DFT results

NiCuSn6 (R-3), (10-10) surface, 8.9 Å film by DFT (PBEsol) -> calculated electronic band gap 0.00 eV